rhombohedral Co₂BaAsPO₈ (R3) (biaxially strained by -2% in the (0001) plane) was studied in DFT-PBE (remark: doubtful), where its DOS within ~0.4 eV of EF equals 0.304 states/eV per atom and its spin polarization near the Fermi level equals -99.35 %. Ga2CS (P3m1) was studied in DFT (LDA), where its D_calc equals 4.941 g/cc, its average nearest-neighbor distance ⟨dNN⟩ equals 2.046 angstrom, its cell parameter a equals 3.435 angstrom, its cell length c equals 6.036 angstrom and its average first-shell bond length around the Ga site equals 1.993 angstrom. cubic Al₆Mg₄O₁₂S (I-43m) was studied in DFT-PBE (remark: doubtful), where its direction-averaged hole mass mh (harmonic mean) equals 3.175 m0. Within DFT (r2SCAN), orthorhombic indium gallium aluminum antimonide InGa₂AlSb₄ (Pmm2) ([100] axis strained by -1.5%, remaining dimensions unchanged) is found to have a theoretical E_gap of 0.6 eV.